At the DD-r2SCANH level, SbAs7O12 (space group #1) shows a calculated band gap of 4.50 eV.
At the HSE level, LiBaP (space group #194) (remark: doubtful: it includes the strain energy of another functional's geometry) shows an E_f of -1.04 eV atom⁻¹.